Calculated properties

r2SCAN+rVV10 run on SrCaTeSe (space group R3m, No. 160) finished: nearest neighbours (Ca–Se) = 3.04 Å, nearest neighbours (Sr–Se) = 3.13 Å, nearest neighbours (Ca–Te) = 3.15 Å
r2SCAN+rVV10 run on Sr3TaAs3O (space group Pnma, No. 62) finished: nearest neighbours (Ta–O) = 1.87 Å, nearest neighbours (Ta–As) = 2.44 Å, nearest neighbours (Sr–O) = 2.51 Å
r²SCAN run on PdSe (space group P42/m, No. 84) finished: nearest neighbours (Pd–Se) = 2.44 Å
r2SCAN+rVV10 run on MgPSeS2 (space group C2/m, No. 12) finished: nearest neighbours (P–S) = 2.03 Å, nearest neighbours (P–Se) = 2.19 Å, nearest neighbours (Mg–S) = 2.62 Å
r2SCAN+rVV10 run on Ruddlesden-Popper Ba4Zr3S10 (space group I4/mmm, No. 139) finished: nearest neighbours (Zr–S) = 2.50 Å, nearest neighbours (Ba–S) = 3.09 Å
r2SCAN+U run on Cr2(SO4)3 (space group R-3, No. 148) finished: nearest neighbours (S–O) = 1.47 Å, nearest neighbours (Cr–O) = 1.96 Å
r²SCAN run on Ba2Hf3O8 (space group C2/m, No. 12) finished: nearest neighbours (Hf–O) = 2.05 Å, nearest neighbours (Ba–O) = 2.58 Å
r²SCAN run on BaOsF6 (space group R-3) finished: nearest neighbours (Os–F) = 1.95 Å, nearest neighbours (Ba–F) = 2.80 Å
r2SCAN+rVV10 run on MgHgTe2 (space group I-42d) finished: nearest neighbours (Mg–Te) = 2.78 Å, nearest neighbours (Hg–Te) = 2.83 Å
r²SCAN run on β-LiUO2(AsO4) finished: nearest neighbours (As–O) = 1.67 Å, nearest neighbours (U–O) = 1.79 Å, nearest neighbours (Li–O) = 2.00 Å
r2SCAN+rVV10 run on ScTeS (space group Cmcm) finished: nearest neighbours (Sc–S) = 2.57 Å, nearest neighbours (Te–Te) = 2.85 Å
r²SCAN run on CaVOS2 (space group C2/m, No. 12) finished: nearest neighbours (V–O) = 1.79 Å, nearest neighbours (Ca–O) = 2.31 Å, nearest neighbours (V–S) = 2.38 Å
r²SCAN run on K2IrH7 (space group C2/c, No. 15) finished: nearest neighbours (Ir–H) = 1.61 Å, nearest neighbours (K–H) = 2.64 Å
r²SCAN run on Sr3CoON2 (space group P4/mmm, No. 123) finished: nearest neighbours (Co–N) = 1.77 Å, nearest neighbours (Sr–O) = 2.51 Å
r2SCAN+rVV10 run on KMgAs (space group P4/nmm) finished: nearest neighbours (Mg–As) = 2.70 Å, nearest neighbours (K–As) = 3.45 Å
r2SCAN+U run on MgNiF4 (space group I41md, No. 109) finished: nearest neighbours (Mg–F) = 1.98 Å, nearest neighbours (Ni–F) = 2.00 Å